Simulation summary

HISS predicts that F interstitial in 1:3:2 (In:Ga:Zn) amorphous In-Ga-Zn oxide (fluoride site in the -1 state, F–cation distances 2.03 Å (Zn) and 2.03 Å (Ga), E_F at the CB edge, ref. ½F2) (remark: a learned potential made the glass; not checked against measurements; one site in one model) has a defect formation energy, q = -1 of -4.00 eV.
rev-vdW-DF2 predicts that CH2CHC(O)CHCHC* on Rh(211) (remark: this method missed its lab check) has an energy of formation from CH4(g), H2O(g) and H2(g) of 5.11 eV.